| compound | space group | system | theory | remark | formation energy [eV] |
|---|---|---|---|---|---|
| SnGe5Si2 | Pm | neutral Ge-on-Sn antisite defect, 32-atom cell, from the pure elements | DFT-HSE06 | doubtful: it includes the strain energy of another functional's geometry | -0.38 |
| TiMoN | P4/nmm | neutral Ti vacancy, 24-atom cell, from the pure elements | LAK | doubtful: it includes the strain energy of another functional's geometry | 3.75 |
| ZrRuAu2 | P4/mmm | neutral Au-on-Ru antisite defect, 32-atom cell, from the pure elements | DFT-r2SCAN | - | 1.21 |
| Ba3RuFe2O9 | P-3m1 | neutral O vacancy (next to 1 Fe and 1 Ru), 30-atom cell, from the pure elements | DFT-PBEsol | doubtful | 2.69 |